| Crystal | Case | Functional | Remark | ⁷⁵As isotropic hyperfine coupling constant a_iso [MHz] | Axial hyperfine interaction parameter b for ⁷⁵As (where A∥ = a + 2b) [MHz] |
|---|---|---|---|---|---|
| ZB gallium monoarsenide | selenium-vacancy pair (Se_As–V_Ga), charge 0, spin 1, about Cs symmetry, nucleus: As with 4 Ga at 2.45 to 2.48 Å, 4.09 Å from the atom with the most spin, mean of 2 alike | hybrid DFT (HSE06) | the ground state is unsure; the isotropic part lacks core polarization; in a test radical the isotropic part was over 25% off the all-electron value | 14.2 | 8.49 |